First-principles data

| Formula | Symmetry | Case | Method | μ(m*$_{DOS}$/m$_{0}$)^(3/2) for holes [cm² V⁻¹ s⁻¹] | τ$_{m}$ (holes) [fs] | abs(S) at n$_{h}$ = 10¹⁸ cm⁻³ (same model) [uV/K] | Hole density-of-states effective mass (HSE06 bands) [mₑ] |
|---|---|---|---|---|---|---|---|
| Ba2PCl | R-3m | carriers: holes | PBEsol, with HSE06's band energies | 24 | 2 | 720 | 8.77 |